Simulation summary

Formula	Symmetry	Method	Result
CeGdO3F	Cmme, no. 67	r2SCAN meta-GGA	formation energy -3.83 eV atom⁻¹
Zn2Ta2NF11	Cmmm, no. 65	HSE06 hybrid DFT	formation energy -2.82 eV atom⁻¹
Cu7Se4	Pnma, no. 62	r²SCANh	crystal density 6.64 g/cc; energy above the lowest-energy combination of other phases 10 meV/atom
Ni16CrSi7O32	Cm, no. 8	r²SCAN+U	volume 10.2 Å^3/atom
Nb3Ir5 (001) surface	Fmm2, no. 42	the study of adsorption in the RPA (on RPBE's orbitals and structures)	ΔE_RPA(top − best non-top site) for CO -0.17 eV
La3SbTe3	P213, no. 198	r²SCAN+rVV10	compression modulus 57 GPa
Cs2Sc5S6	R-3m, no. 166	r²SCAN+rVV10	volume 23.3 Å^3/atom
Zr2N	I41/amd	r²SCAN+rVV10	net magnetic moment μ 0.00 Bohr magnetons per atom
MnPdTeO6	P-31c, no. 163	HSE06 hybrid DFT	net magnetic moment μ 0.00 Bohr magnetons per atom
MnFe4Hg	Cmcm, no. 63	r2SCAN meta-GGA	crystal density 9.38 g/cc; energy above the lowest-energy combination of other phases 32 meV/atom; cohesive energy 3.69 eV atom⁻¹; D(EF) 0.67 per eV per atom
ordered In0.75Al0.25Sb0.5As0.5	C2, no. 5	r²SCAN+rVV10	compression modulus 56 GPa
ZrSn3O8	Pmmm, no. 47	r2SCAN meta-GGA	crystal density 6.47 g/cc; energy above the lowest-energy combination of other phases 21 meV/atom; cohesive energy 5.50 eV atom⁻¹